Computed values

Compound  Case  Functional  Remark  Nuclear quadrupole coupling constant C_Q of ⁶⁷Zn [MHz]
InGaZnO4 in the amorphous state  Zn atom (bonded to 5 O; 3.13 Å from the defect) at an O vacancy holding one H (charge -1; as H on metal; the missing O was bonded to 1 In and 2 Zn; nearest metals Zn at 1.9 Å, In at 2.2 Å, Zn at 2.4 Å, Ga at 3.0 Å and Zn at 3.5 Å)  HSE06 on r2SCAN geometries  such values missed their lab check; a learned potential made the glass; metals trap two of the electrons, and in HSE06 such forms are almost never as stable as charge +1  -28.7